Computed values

CuPt-ordered InAlP2 (R3m, #160) by PBEsol → shear modulus (Hill average) 38.01 GPa, Young's modulus (Hill average) 97.73 GPa, elastic constant C11 133.7 GPa, elastic constant C12 50.47 GPa, elastic constant C13 42.53 GPa
BaCu2Se2 (I4/mmm), -1.5% biaxial strain in the (001) plane by r²SCAN+SOC → hole mass (harmonic mean over directions) 0.324 m_e